Calculated properties

cubic SnAgNi$_{2}$ [Fm-3m], under biaxial strain of +2.4% in the (111) plane by PET-OMat-S (machine-learned potential) → V/N 15.2 Å3/atom
rhombohedral CuCsF$_{2}$ [R-3m] by revPBE → ΔH$_{f}$ -1.75 eV per atom
trigonal VMoTe$_{2}$Se$_{2}$ [P3m1], under biaxial strain of +0.5% in the (0001) plane by DFT-LDA → V/N 21.9 Å3/atom
rhombohedral AuNaClBr [R3m] by HSE06@PBE → calculated minimum direct energy gap 1.073 eV